Computed values

BaCo₄Pt₂ (P-3) by r2SCAN → density 10.42 g/cm³, energy above competing phases 42 meV/atom, cohesive energy 4.94 eV/atom, states at Fermi level 0.46 per eV per atom
HfPdGe (P63mc) by r2SCAN → density 11.35 g/cm³, energy above competing phases 83 meV/atom, cohesive energy 5.56 eV/atom, states at Fermi level 0.24 per eV per atom
CoIrMnSi (P4/nmm) by r2SCAN → density 11.38 g/cm³, energy above competing phases -12 meV/atom, cohesive energy 5.50 eV/atom, states at Fermi level 0.17 per eV per atom
B₃Co₃FeNi₃ (P6₃mc) by PBEsol → density 8.27 g/cm³, energy above competing phases 54 meV/atom, states at Fermi level 0.64 per eV per atom
CrGeY₆ (C2/m) by r2SCAN → density 4.70 g/cm³, energy above competing phases 82 meV/atom, cohesive energy 4.24 eV/atom, states at Fermi level 0.72 per eV per atom
La₂O₇W (P2₁/c) by r²SCAN+rVV10 → density 7.27 g/cm³, energy above competing phases 79 meV/atom, cohesive energy 6.59 eV/atom
Cs₂Hg₃Sn₂ (I2₁3) by r2SCAN → density 6.10 g/cm³, energy above competing phases 55 meV/atom, cohesive energy 1.56 eV/atom
InNb₃O₆ (P2₁) by r2SCAN → density 5.96 g/cm³, energy above competing phases 55 meV/atom, cohesive energy 6.33 eV/atom, states at Fermi level 0.03 per eV per atom
BFeSi (C2/m) by r2SCAN → density 5.25 g/cm³, energy above competing phases 58 meV/atom, cohesive energy 5.35 eV/atom, states at Fermi level 0.09 per eV per atom
Bi₃GaSe₆ (Pnma) by r²SCAN+rVV10 → density 6.87 g/cm³, energy above competing phases 22 meV/atom, cohesive energy 3.17 eV/atom
B₄Co₈FeIr₃ (Pm) by r2SCAN → density 11.81 g/cm³, energy above competing phases 33 meV/atom, cohesive energy 5.68 eV/atom, states at Fermi level 0.64 per eV per atom
Al₃Au₂Si₅ (P-3m1) by r2SCAN → density 5.24 g/cm³, energy above competing phases 67 meV/atom, cohesive energy 4.26 eV/atom, states at Fermi level 0.18 per eV per atom
Ag2RhHfO5 (C2/m) by r2SCAN → density 6.99 g/cm³, energy above competing phases 164 meV/atom, cohesive energy 5.00 eV/atom
CdI2Cl3 (P-1) by r²SCAN+rVV10 → density 4.08 g/cm³, energy above competing phases 72 meV/atom, cohesive energy 2.09 eV/atom
CoPd5Bi4Se4 (C2) by r2SCAN → density 9.42 g/cm³, energy above competing phases 47 meV/atom, cohesive energy 3.49 eV/atom, states at Fermi level 0.28 per eV per atom
InMn₂Te₅Ti (P3) by r²SCAN+rVV10 → density 5.36 g/cm³, energy above competing phases 40 meV/atom, cohesive energy 3.59 eV/atom, states at Fermi level 0.13 per eV per atom